DFT results

VFe2Zn (Fm-3m) by r2SCAN meta-GGA → permittivity at 633 nm (ε1) 9.1, permittivity at 633 nm (ε2) 23
tetragonal Ir₃Zr₂Mg (P4/mmm) by r2SCAN meta-GGA → permittivity at 633 nm (ε1) 0.67, permittivity at 633 nm (ε2) 23
tetragonal Cu₄NiMg₅ (P4/mmm) by r2SCAN meta-GGA → permittivity at 633 nm (ε1) -15, permittivity at 633 nm (ε2) 19
cubic AgRhCa₂ (Fm3̄m) by r2SCAN meta-GGA → permittivity at 633 nm (ε1) -9.0, permittivity at 633 nm (ε2) 14
orthorhombic Rh₅LaSi₂ (Immm) by r2SCAN meta-GGA → permittivity at 633 nm (ε1) -3.3, permittivity at 633 nm (ε2) 22
orthorhombic GaIr₂MgBa₂ (Ibam) by r2SCAN meta-GGA → permittivity at 633 nm (ε1) 2.5, permittivity at 633 nm (ε2) 19
monoclinic In₂Ag₃La (C2/m) by r2SCAN meta-GGA → permittivity at 633 nm (ε1) -9.1, permittivity at 633 nm (ε2) 22
tetragonal Ir₄TiY₂P₃ (P4̄m2) by r2SCAN meta-GGA → permittivity at 633 nm (ε1) 12, permittivity at 633 nm (ε2) 10
tetragonal PtRu₃Y₂Si₄ (P4̄m2) by r2SCAN meta-GGA → permittivity at 633 nm (ε1) 4.8, permittivity at 633 nm (ε2) 15
tetragonal Sn₂AgMg₃ (P4/mmm) by r2SCAN meta-GGA → permittivity at 633 nm (ε1) -23, permittivity at 633 nm (ε2) 15
tetragonal AuCuPt (I4mm) by r2SCAN meta-GGA → permittivity at 633 nm (ε1) -11, permittivity at 633 nm (ε2) 19
cubic Al₁₂CuSc₄ (Im3̄m) by r2SCAN meta-GGA → permittivity at 633 nm (ε1) -1.2, permittivity at 633 nm (ε2) 31
tetragonal Cu₃Pt (I4/mmm) by r2SCAN meta-GGA → permittivity at 633 nm (ε1) -12, permittivity at 633 nm (ε2) 19
Ca6PdPt5 (Cmmm) by r2SCAN meta-GGA → permittivity at 633 nm (ε1) -16, permittivity at 633 nm (ε2) 13
monoclinic YBa₅O₆ (C2/m) by r2SCAN meta-GGA → permittivity at 633 nm (ε1) 1.7, permittivity at 633 nm (ε2) 0.34
tetragonal Ni₂NdB₂C (I4/mmm) by r2SCAN meta-GGA → permittivity at 633 nm (ε1) 6.0, permittivity at 633 nm (ε2) 18
hexagonal PtSr₂ (P6̄2m) by r2SCAN meta-GGA → permittivity at 633 nm (ε1) -7.0, permittivity at 633 nm (ε2) 11
Ba2Au5Al5 (Amm2) by r2SCAN meta-GGA → permittivity at 633 nm (ε1) -1.9, permittivity at 633 nm (ε2) 21
Co2PtSe6 (C2/m) by r2SCAN+rVV10 → permittivity at 633 nm (ε1) 9.2, permittivity at 633 nm (ε2) 16
rhombohedral Pd₃Na₂Si (R3̄m) by r2SCAN meta-GGA → permittivity at 633 nm (ε1) 0.63, permittivity at 633 nm (ε2) 15
VCrB4 (P6/mmm) by r2SCAN meta-GGA → permittivity at 633 nm (ε1) -4.8, permittivity at 633 nm (ε2) 22
orthorhombic AuSr₂ (Pnnm) by r2SCAN meta-GGA → permittivity at 633 nm (ε1) -9.5, permittivity at 633 nm (ε2) 10
cubic Ti₂CuSe₄ (Fd3̄m) by r2SCAN meta-GGA → permittivity at 633 nm (ε1) 8.4, permittivity at 633 nm (ε2) 10
orthorhombic Zn₂Cu (Cmcm) by r2SCAN meta-GGA → permittivity at 633 nm (ε1) -6.1, permittivity at 633 nm (ε2) 6.6